crystal  symmetry  case  functional  remark  isotropic hyperfine constant a(²⁹Si) [MHz]  anisotropic ²⁹Si hyperfine constant b (A∥ = a + 2b) [MHz]
4H-silicon carbide  P63mc  complex of a vanadium substitutional on Si and a Be substitutional on Si, 4H polytype, charge 0, spin 1/2, on the hexagonal site of Si and the quasi-cubic site of Si, about C1 symmetry, nucleus: Si with 4 C at 1.86 to 1.90 Å, 1.86 Å from the atom with the most spin, the highest in isotropic coupling's size of 3 such  PBEsol on HSE06 geometries  the isotropic part lacks core polarization  16.9  -1.27
zinc-blende Si0.5Ge0.5  F-43m  Ir substitutional on Si, an ordered alloy, charge 0, spin 1/2, about C3v symmetry, nucleus: Si with 4 Ge at 2.40 Å, 7.78 Å from the atom with the most spin, mean of 3 alike  PBEsol on HSE06 geometries  rough, as it's sensitive to the k-mesh; the isotropic part lacks core polarization  -4.60  -1.65
β-silicon nitride  -  complex of a Ti substitutional on Si and a Si-on-N antisite, charge +2, spin 3/2, on the N site with 3 Si at a mean 1.74 Å, about Cs symmetry, nucleus: Si with 4 N at 1.71 to 1.78 Å, 3.09 Å from the atom with the most spin, mean of 2 alike  PBEsol on HSE06 geometries  the ground state is unsure; the isotropic part lacks core polarization  -6.90  -0.38
hafnon (hafnium silicate)  -  complex of a Ti substitutional on Hf and a P substitutional on Si, charge -2, spin 1/2, about C1 symmetry, nucleus: Si with 4 O at 1.62 to 1.63 Å, 3.46 Å from the atom with the most spin  PBEsol on HSE06 geometries  the isotropic part lacks core polarization  -9.82  -0.70
diamond cubic Si  Fd-3m  Au on Si's site next to interstitial Na, charge -1, spin 1/2, about C1 symmetry, nucleus: Si with 3 Si at 2.34 to 2.42 Å, 1 Au at 2.50 Å and 1 Na at 2.77 Å, with the most spin  r2SCAN on HSE06 geometries  the isotropic part lacks core polarization  -201  -30.6
alpha-quartz SiO2  P3221  C on Si's site next to interstitial Na, charge 0, spin 1/2, about C1 symmetry, nucleus: Si with 4 O at 1.60 to 1.65 Å, 2.69 Å from the atom with the most spin  PBEsol on HSE06 geometries  the isotropic part lacks core polarization  -18.4  -1.98